Within r2SCAN+rVV10, triclinic CsGeTaSe₅ (space group #2) is found to have a Ge quadrupolar coupling constant CQ (absolute value) of 20.6 MHz, a highest Ge NQR frequency of 3.31 MHz, a tantalum electric field gradient (Vzz) of 5.49 ×10²¹ V/m², an EFG asymmetry (Ta) of 0.31, a Ta quadrupolar coupling constant CQ (absolute value) of 421 MHz and a highest Ta NQR frequency of 89.3 MHz.
Within r2SCAN+rVV10, monoclinic K₂NaInCl₄ (space group #10) is found to have an In quadrupolar coupling constant CQ (absolute value) of 26.1 MHz and a highest In NQR frequency of 4.30 MHz.